DFT results

crystal  symmetry  system  theory  result
stannite Cu2ZnSiTe4  -  -  r2SCAN+rVV10  Eb (hydrogenic donor) 18.7 meV; effective donor Bohr radius aD 30.3 Å; total (electronic + ionic) dielectric constant ε0 for screening of a point charge 12.7
CaZn2N2  P-3m1  (0001) surface  r²SCAN  surface energy γ 0.93 J/m^2
YNi2Si (110)  Pnma  treated as non-magnetic  GGA-PBEsol  WF 3.72 eV
SrNiIr  Imma  neutral Ni vacancy, nickel-rich environment  r²SCAN  energy of formation 0.82 eV
Ag4Ta7SbF48  P1  -  HSE  calculated band gap including spin-orbit coupling 3.10 eV
low-temperature tetragonal La2CoO4  -  -  r²SCAN  crystallographic density Dx 6.89 g/cm^3; energy above the convex hull of competing phases 28 meV/atom; cohesive energy 6.37 eV atom⁻¹
Cu15CdGa4  P4/mmm  -  GGA-PBEsol  atomic volume 12.3 Å3/atom
Sr24Sn3GeO32  Pm-3m  -  r2SCANh  atomic volume 17.1 Å3/atom
BiSc3S6  P21/m  -  a fit to the RPA's screening (on r2SCAN's bands)  inverse screening radius 1.30 Å⁻¹
LiY(SO4)2  I-4  -  r²SCAN  atomic volume 10.6 Å3/atom
LiZnN  F-43m  -  the study of doping limits (r2SCAN, against HSE06's band edges)  n-type pinning energy below the CBM 0.75 eV; lowest Fermi level attainable by p-type doping, referenced to the VBM 0.02 eV; larger of the doping-limit offsets EC − E_lim(n) and E_lim(p) − EV 0.75 eV
CaGdO2  R-3m  interstitial Cl  r²SCAN  change in total magnetic moment of the cell on adding one Cl atom 0.27 μ_B
Ti7OsS24  Cm  -  r2SCAN+rVV10  crystallographic density Dx 3.59 g/cm^3; energy above the convex hull of competing phases 57 meV/atom; cohesive energy 4.64 eV atom⁻¹
K2MoS4  Pnma  -  r²SCAN  crystallographic density Dx 2.53 g/cm^3; energy above the convex hull of competing phases -51 meV/atom; cohesive energy 3.86 eV atom⁻¹
VMo2O6  P42/mnm  -  r2SCAN+U  atomic volume 11.0 Å3/atom
MgSiSb2 (110)  I-42d  -  r2SCAN+rVV10  IP 5.14 eV